First-principles data

| Formula | Space group | System | Theory | Remark | Effective mass of electrons [m0] |
|---|---|---|---|---|---|
| CuTaS$_{3}$ | Pnma | uniaxial strain ε = -0.75% along [001] | PBEsol | - | 0.79 |
| ZnGe$_{2}$O$_{5}$ | P$\bar{1}$ | - | r²SCAN | - | 0.28 |
| ZrSnC$_{2}$ | P$\bar{4}$m2 | - | WC | - | 0.31 |
| LiAlSn$_{2}$As$_{4}$ | I$\bar{4}$ | P = 3 GPa | PBE | doubtful | 0.09 |
| Pb$_{3}$ZrTi$_{2}$O$_{9}$ | Cm | - | PBEsol | doubtful | 0.83 |
| Pb$_{2}$AlTaO$_{6}$ | P4/mmm | - | r²SCAN | doubtful | 0.44 |
| ordered Cd$_{0.2}$Zn$_{0.8}$Se | I$\bar{4}$m2 | -2.4% (001) biaxial strain | PBE | - | 0.08 |
| ordered LiTa$_{0.5}$Nb$_{0.5}$O$_{3}$ | R$\bar{3}$ | uniaxial strain ε = +0.75% along [0001] | PBE | - | 0.62 |